Compound & System & Functional & κ$_{Eckart}$ (highest TS, 100 °C) & κ$_{Eckart}$ (highest TS, 200 °C) & κ$_{Eckart}$ (highest TS, 300 °C) & κ$_{Eckart}$ (highest TS, 400 °C) \\
\hline
the gas-phase protolysis InCl3 + HI → InCl2I + HCl & - & ωB97M-V//ωB97X-D3(BJ) & 1 & 1 & 1 & 1 \\
homogeneous gas reaction in which SiF$_{4}$ and SiH$_{3}$N(CH$_{3}$)$_{2}$ swap ligands to yield SiF$_{3}$N(CH$_{3}$)$_{2}$ and SiH$_{3}$F & - & ωB97M-V//ωB97X-D3(BJ) & 1 & 1 & 1 & 1 \\
homogeneous gas reaction in which RhCl(CO)$_{2}$ and BH$_{3}$ swap ligands to yield RhH(CO)$_{2}$ and BH$_{2}$Cl & - & ωB97M-V//ωB97X-D3(BJ) & 1 & 1 & 1 & 1 \\
gas-phase reaction Si(CH3)2(N(CH3)2)2 + HOSiH2OSiH2OH → Si(CH3)2(N(CH3)2)(OSiH2OSiH2OH) + HN(CH3)2 & second reactant: a molecular model of a pair of neighbouring silanols; surface modeled: silica & ωB97M-V//ωB97X-D3(BJ) & 1 & 1 & 1 & 1 \\
formation of MoH(BH$_{2}$O)F$_{4}$ from MoOF$_{4}$ and BH$_{3}$ via gas-phase addition & - & ωB97M-V//ωB97X-D3(BJ) & 1 & 1 & 1 & 1 \\
the gas-phase protolysis Si(CH3)3(N(CH3)2) + CH3OH → Si(CH3)3(OCH3) + HN(CH3)2 & - & ωB97M-V//ωB97X-D3(BJ) & 1.2 & 1.1 & 1.1 & 1.1 \\
homogeneous gas reaction in which MoOF$_{4}$ and Al(CH$_{3}$)$_{3}$ swap ligands to yield MoO(CH$_{3}$)F$_{3}$ and Al(CH$_{3}$)$_{2}$F & - & ωB97M-V//ωB97X-D3(BJ) & 1 & 1 & 1 & 1 \\
the gas-phase insertion Pt(CH3)3Cp + SiH2 → Pt(SiH2CH3)(CH3)2Cp & - & ωB97M-V//ωB97X-D3(BJ) & 1 & 1 & 1 & 1 \\